Computed values

formula; case; theory; remark; result
clean TiN(100); "reaction Ru(tmm)(CO)3 → Ru(tmm)(CO)2* + CO* (Ru(tmm)(CO)3 = tricarbonyl(trimethylenemethane)ruthenium) at a full inhibitor layer of diethyl disulfide (bound by Et2S2 → 2 C2H5S*; 2.8 per nm²), 1.78 nm² periodic slab model"; optB88-vdW//r2SCAN+rVV10; "not checked against measurements; its electronic state is in doubt"; reaction barrier from the adsorbed state 2.38 eV
a-HfO2 slab with 6.7 surface OH per nm²; "reaction C8H11O3Si* + H* → C8H12O3Si at a full inhibitor layer of trimethoxy(phenyl)silane (bound by SiPh(OMe)3 + H* → SiC8H11O2* + CH4O; 2.5 per nm²), 1.19 nm² periodic slab model"; r2SCAN+rVV10; "this method missed its lab check on layers' densities and losses; an unconfirmed saddle; one patch of a glass that a learned potential made"; activation barrier 1.23 eV